Computed values

At the r2SCAN level, an In atom (neighbours O at 2.08, 2.12, 2.22 and 2.55 Å; H at 1.73 Å; nearest metal Zn at 3.09 Å; 1.73 Å from the defect) at an O vacancy holding two H (charge 0; as two H on metals; the missing O was bonded to 1 In, 1 Ga and 1 Zn; nearest metals Zn at 2.1 Å, In at 2.1 Å, Zn at 2.7 Å, Ga at 3.0 Å and Ga at 3.1 Å) in melt-quenched amorphous InGaZnO4 (quench rate 3 K/ps) (remark: such values missed their lab check, which had only other elements; a learned potential made the glass) shows a C_Q(¹¹⁵In) of 323 MHz and an electric field gradient asymmetry parameter of 0.62.
According to r2SCAN, CaF2 (Fm-3m) (fluorite-type structure, in tension along [100], other stresses relaxed) (remark: past the first instability in r2SCAN) has a deformation energy ΔE at 42.5% strain in tension of 835.2 meV atom⁻¹, a deformation energy ΔE at 45% strain in tension of 918.5 meV atom⁻¹, a deformation energy ΔE at 47.5% strain in tension of 1003.6 meV atom⁻¹, a deformation energy ΔE at 50% strain in tension of 1090.0 meV atom⁻¹, a deformation energy ΔE at 52.5% strain in tension of 1177.6 meV atom⁻¹ and a deformation energy ΔE at 55% strain in tension of 1265.9 meV atom⁻¹.
According to ωB97M-V//ωB97X-D3(BJ), the gas-phase dissociation Ni(CO)3(NMe3)⁺ → Ni(CO)2(NMe3)⁺ + CO (remark: not checked against measurements; far from the other functionals; the double hybrid and the other functionals disagree) has a reaction energy for dissociation at 0 K of 0.59 eV.
At the r²SCAN+rVV10 level, Ti in place of Hf at the 180° domain wall on (100) in polar orthorhombic (Pca21) HfO2 (with the tetragonal pattern reversed and the polar layers in register, charge 0, defect at (0, 0, 0) of the non-polar parent's cell, one defect per 51 Å² of wall) shows a minimum Ti bond length at the lowest-energy domain-wall site of 1.85 Å, a net atomic charge of Ti from Bader analysis, most stable site at the DW of 2.34 e, a shortest Ti bond length in the preferred domain of 1.86 Å and a net atomic charge of Ti from Bader analysis, preferred domain of 2.36 e.
At the r²SCAN on r²SCAN+rVV10 geometries level, one He atom in organosilicate glass (SiCOH) with CH3/Si = 2/3 (Si27C18O45H54 model) (at one cell's lowest site, centred 2.35 Å from the nearest atom of the undisturbed glass, closest contact He to H 2.47 Å) (remark: not checked against measurements; the glass is a bond-switching model) shows a solution energy (relative to the free gas, negative if bound) of 0.01 eV.
At the DD-RSH-CAM level, fluorine at an interstitial site (F_{i}) in GaSb-I (remark: an unsure finite-size correction; a lower state may be missing; spin-orbit coupling matters here, and is left out; this method missed its lab check) shows an E(1+/1-) - E_VBM of 0.13 eV and an E_CBM - E(1+/1-) of 0.89 eV.
According to BEEF-vdW on rescaled rev-vdW-DF2 geometries, Ga in place of one Sc atom 2.6 Å below the Al/Sc-terminated Al3Sc(111) surface (remark: the same calculation in rev-vdW-DF2 missed its lab check on pure metals) has a ΔE_sub (Ga from GaH3(g) − 3/2 H2(g), Sc to Sc(s)) of 0.89 eV and an E_seg (vs. equivalent site 4.9 Å deep, negative when this site is preferred) of -0.51 eV.
At the rev-vdW-DF2 level, the reaction RuF* + H* → Ru* + HF* on Ru/Si-terminated CsCl-type RuSi(110) (remark: the saddle is only one stage's, and another may be higher; DFT didn't follow the whole path) shows a stretched Ru-F bond length in the TS geometry (bond breaking) of 4.42 Å, a r(F···H) of the newly forming bond in the transition structure of 0.94 Å, a transition-state imaginary-mode wavenumber with immobile slab atoms, sign dropped of 78 cm⁻¹, a q_Bader(ads) at the TS of -0.68 e and a ΔE_ZPE‡ for the forward reaction of 0.04 eV.
According to HISS, the N_O defect in a-Ga-Zn-O (Ga/Zn = 1/5) (mean over sites) (remark: a learned potential made the glass; not checked against measurements, and a related check on crystals missed; a single hole may be bound too weakly) has an effective correlation energy U_eff of 0.62 eV.
At the LC-ωPBE-D3(BJ)/SMD//B3LYP-D4 level, HF-mediated Ge–Si bond scission in the SiGe model cluster Ge(SiH3)3-SiH3 in water (3 further explicit waters, etchant at 1 mol/L, direct path with no adduct) (remark: this method missed its lab check; ωB97M-V's barriers for Ge and SiGe are far above those from measured etch rates) shows an activation free energy at 25 °C (largest rise from the reactants or any earlier minimum) of 213.2 kJ mol⁻¹ and a log₁₀(k_TST/s⁻¹) per bond (25 °C, [etchant] = 1 M) of -24.6.
At the PBEsol + Landauer transport level, the CsCl-type RuAl(110) / 4 atomic planes of rock-salt TiN(001) / CsCl-type RuAl(110) junction (listed from the bottom up, matched at 7:10:7 surface cells, strained by up to 0.9%, each crystal's close-packed rows turned from the last one's by 9° then 9°) (remark: the same calculation in r2SCAN missed its lab check on sharp joins of pure metals; an idealized interface; a lower structure may exist) shows an areal resistance of 4.19 fΩ m², an average probability of electron reflection of 85.1 % and a Landauer conductance per unit area of 0.2031 ×10¹⁵ S/m².
According to LAK on r²SCAN geometries, an O atom (neighbours Ga at 1.78 Å (which has 3 O), Ga at 1.82 Å (4 O); 2.78 Å from the defect) at an O vacancy holding two H (charge +1; as H2; the missing O was bonded to 2 Ga and 2 Zn; nearest metals Ga at 1.9 Å, Zn at 2.4 Å, Zn at 3.0 Å, Zn at 3.0 Å and Ga at 3.1 Å) in amorphous Ga-Zn oxide (Ga:Zn = 1:1) (remark: not checked against measurements; a learned potential made the glass; this form is never the stable one in HSE06) has a one-third of the trace of the ¹⁷O hyperfine tensor of -52.4 MHz, an oxygen-17 principal hyperfine parameter A of smallest magnitude of -42.3 MHz, an intermediate-magnitude principal value of the ¹⁷O hyperfine tensor of -43.1 MHz and a ¹⁷O HFC tensor principal value of greatest magnitude of -71.8 MHz.